DFT results

HSEsol run on AuIrRhZn₃Zr₃ [P3, #143], neutral Zn-site vacancy, 27 atoms per supercell finished: mean density of states in a window of roughly ±0.4 eV centred on EF = 0.492 states/eV per atom
r2SCAN run on magnesium copper phosphide (MgCuP) [P6₃/mmc, #194] finished: mean density of states in a window of roughly ±0.4 eV centred on EF = 0.092 states/eV per atom
optB88-vdW+U run on intermetallic NiCu₃ [C2/m, #12] finished: mean density of states in a window of roughly ±0.4 eV centred on EF = 0.289 states/eV per atom
r2SCAN run on intermetallic La₂Pd₄GaAl₃ [C222, #21], La-site Zr, site fraction 1/6 (remark: doubtful: the cells may differ in a second way, such as a distortion that only some of them made, so their differences needn't come from the stated change) finished: mean density of states in a window of roughly ±0.4 eV centred on EF = 0.642 states/eV per atom
PBEsol run on LaRhGa [P4/nmm], Ge substituting for Ga, 1 in 8 finished: mean density of states in a window of roughly ±0.4 eV centred on EF = 0.681 states/eV per atom
HSEsol+SOC run on scandium zirconium nitride (Sc₄ZrN₄) [I4/m, #87] finished: mean density of states in a window of roughly ±0.4 eV centred on EF = 0.278 states/eV per atom
r2SCAN+SOC run on tin germanide (Sn₅Ge₇) [P3, #143], Sn-site Bi (next to 1 Ge and 3 Sn), site fraction 1/15 finished: mean density of states in a window of roughly ±0.4 eV centred on EF = 0.189 states/eV per atom
HSE06 run on hafnium titanium telluride (Hf₂TiTe₆), sheet (remark: doubtful) finished: mean density of states in a window of roughly ±0.4 eV centred on EF = 0.186 states/eV per atom
PBEsol run on intermetallic PtCo₃Al₄ [P4/mmm, #123] finished: mean density of states in a window of roughly ±0.4 eV centred on EF = 0.421 states/eV per atom
HSE06 run on β-molybdenum digermanide, Mo-site La, site fraction 1/9 finished: mean density of states in a window of roughly ±0.4 eV centred on EF = 0.225 states/eV per atom
PBEsol run on intermetallic MnRuFeGa [R3m, #160], Ga-site Zn, site fraction 1/8 finished: mean density of states in a window of roughly ±0.4 eV centred on EF = 0.678 states/eV per atom, total magnetic moment per cell = 0.085 Bohr magnetons, max. atomic spin moment ms = 2.396 Bohr magnetons
HSEsol run on CoIn2 [Fddd] finished: mean density of states in a window of roughly ±0.4 eV centred on EF = 0.466 states/eV per atom
HSEsol run on A15 Nb3Ge [Pm-3n], Sb substituting for Nb, 1 in 24 finished: mean density of states in a window of roughly ±0.4 eV centred on EF = 0.624 states/eV per atom
r2SCAN run on intermetallic ScAu₄Zn₃ [P4/mmm, #123], neutral Sc-site vacancy, 32 atoms per supercell finished: mean density of states in a window of roughly ±0.4 eV centred on EF = 0.344 states/eV per atom
HSE06 run on CN₅Ta₅V [P3m1, #156], neutral C antisite on the N site (site 1 of 5), 48 atoms per supercell finished: mean density of states in a window of roughly ±0.4 eV centred on EF = 0.286 states/eV per atom
r2SCAN run on hcp ruthenium metal, substitutional vanadium dopant, site fraction 1/36 finished: mean density of states in a window of roughly ±0.4 eV centred on EF = 0.795 states/eV per atom